First-principles data

At the DFT-LDA level, Ni [Fm-3m] (no spin) shows an energy relative to the ferromagnetic start of 47.68 meV per Ni atom.